Calculations on 2H-MoSe2 (P63/mmc) substitutionally doped with ruthenium to 6.7×10²⁰ cm⁻³ (4.17% of the molybdenum sites) (bulk layered crystal, periodic neutral dopants, undoped r2SCAN+rVV10 lattice, site symmetry mm2, no SOC) with r2SCAN on r2SCAN+rVV10 geometries (remark: not checked against measurements; another form is close in energy, and other methods may prefer it) yield a shift on doping of the fourth-lowest level into which the conduction band edge splits of 0.073 eV, a spectral weight of the fourth-lowest level into which the conduction band edge splits of 8 %, a shift on doping of the fifth-lowest level into which the conduction band edge splits of 0.251 eV and a spectral weight of the fifth-lowest level into which the conduction band edge splits of 9 %.